Computed values

| Formula | Symmetry | Case | Functional | Remark | Result |
|---|---|---|---|---|---|
| MoNiO₄ | Cmcm, no. 63 | (1 1 0) surface plane, outermost layer O, subsurface Mo and 3 O, from the bulk band edges | HSE06 | - | VBM depth below vacuum 10.5 eV |
| C5H3ClCuN2O2 | Pbcm | - | r²SCAN+rVV10 | - | E_exfol 27.6 meV/Å^2; exfoliation energy E_exf 49 meV atom⁻¹; single-layer ionization energy (IE) 4.27 eV; electron affinity of an isolated layer 3.70 eV |
| β-Ga2O3 | C2/m | Ga vacancy | r2SCAN | v_Ga(+1) can rearrange into a lower defect; the host may rearrange around v_Ga(+1); v_Ga can rearrange into a lower defect | metastable transition level ε(+1/0) measured from the VBM 0.66 eV |
| C₈H₈CdN₆S₂ | P2₁/c, no. 14 | V(S)⁰, S-rich chemical potentials | r²SCAN+rVV10 | - | energy of formation with atoms fixed at their unrelaxed positions 1.65 eV; total moment difference (final − initial) 0.0 μB |
| Bi₂Ca₂Sr | P3̄m1, no. 164 | (0001) surface plane, outermost layer Ca, subsurface Bi | r²SCAN+rVV10 | - | surface energy σ 0.6 J/m^2 |
| AgPt₅Si | P4/mmm, no. 123 | (1 0 1) surface plane, outermost layer Pt, subsurface Pt and Pt and, on the other side, outermost layer Pt, subsurface Pt and AgSi | r2SCAN | - | surface energy γ̄ (mean of top and bottom surfaces) 1.78 J/m^2; azimuthally averaged mean surface stress (tensile > 0) 1.4 N/m |
| KZn₂BO₃Cl₂ | R32, no. 155 | V(Zn) | r²SCAN with HSE06 band edges | further charges may be stable | transition level ε(-1/-2) measured from the VBM 2.69 eV; transition level ε(-1/-2) measured down from the CBM 2.90 eV |
| CoₓZn₁₋ₓPt (x = 0.25) | P4/mmm, no. 123 | substitutionally disordered alloy | r2SCAN | - | average Co–Co nearest-neighbor distance 2.71 Å; average first-neighbour Co–Zn interatomic distance 2.82 Å; average first-neighbour Co–Pt interatomic distance 2.66 Å; average Zn–Zn nearest-neighbor distance 2.85 Å; average first-neighbour Zn–Pt interatomic distance 2.66 Å |
| ZnGaInO₄ | P2/m, no. 10 | V(Ga)–Al(Zn) pair, alloy with ordered site occupancy | HSE06 | the host may rearrange around Al_Zn–v_Ga(+1); Al_Zn–v_Ga can rearrange into a lower defect; shallow levels aren't counted | most positive stable charge state 1 e |
| Ga₂BiS₄ | P4/nnc, no. 126 | As(S) | HSE06 | - | transition level ε(+1/0) measured from the VBM 0.70 eV; transition level ε(+1/0) measured down from the CBM 2.60 eV; transition level ε(0/-1) measured from the VBM 0.86 eV; transition level ε(0/-1) measured down from the CBM 2.44 eV |
| CaLa2MoO6 | P21/c | (001) surface, ending in 2 O over CaMo, from the bulk band edges | HSE06 | - | VBM depth below vacuum 3.8 eV |
| zinc-blende GaAs | F-43m | C on As's site next to interstitial H | HSE06 | - | complex binding energy (positive means attraction) for C(As)⁻¹ + Hᵢ⁺¹ → (C(As)-Hᵢ)⁰ 1.42 eV |